compound	symmetry	system	functional	remark	substitutional energy [eV]
Ga6Ti	P6_3/mmc, hexagonal	substitutional niobium on the titanium site (Nb_Ti), substituted fraction x = 1/6	DFT-PBEsol	-	0.6
SnAuScS2Se	Cmcm, orthorhombic	substitutional chlorine on the selenium site (Cl_Se), substituted fraction x = 1/6	MS-PBEl	doubtful: it includes the strain energy of another functional's geometry	-0.3
Ta2Si	I4/mcm, tetragonal	substitutional hafnium on the tantalum site (Hf_Ta), substituted fraction x = 1/16	rev-vdW-DF2	doubtful: it includes the strain energy of another functional's geometry	-0.3
AlW3	Pm-3n, cubic	substitutional zinc on the aluminum site (Zn_Al), substituted fraction x = 1/8	MACE-MPA-0 (machine-learned potential)	-	1.0
Ti4CoCu3	P4mm	Ag substituting for Cu (next to 2 Co, 6 Cu and 6 Ti), 1 in 12	DFT-r2SCAN	-	0.5
GaZnAu6Ba2	R-3m, rhombohedral	substitutional aluminum on the gallium site (Al_Ga), substituted fraction x = 1/4	DFT-r2SCAN	-	-0.4
Ga2Pt9Nb	P4/mmm, tetragonal	substitutional cadmium on the gallium site (Cd_Ga), substituted fraction x = 1/4	r²SCAN+SOC	doubtful: it includes the strain energy of another functional's geometry	0.7
Zr5Te6	P-3m1, trigonal	substitutional bromine on the tellurium site (Br_Te) (site 3 of 3), substituted fraction x = 1/18	r²SCAN+SOC	doubtful: it includes the strain energy of another functional's geometry	0.2
Al3Zr2	Fdd2, orthorhombic	substitutional tungsten on the zirconium site (W_Zr), substituted fraction x = 1/12	DFT-HSE06	-	1.6
Ni2In-type CoMnGe	-	substitutional iridium on the cobalt site (Ir_Co), substituted fraction x = 1/12	DFT-r2SCAN	-	-0.3
Al7In6	R-3m, rhombohedral	substitutional mercury on the indium site (Hg_In) (16-fold site), substituted fraction x = 1/24	PET-MAD-S 1.6 (machine-learned potential)	-	0.2
Mn3CrS6	R-3, rhombohedral	substitutional zinc on the manganese site (Zn_Mn) (site 2 of 2), substituted fraction x = 1/9	DFT-r2SCAN	-	1.1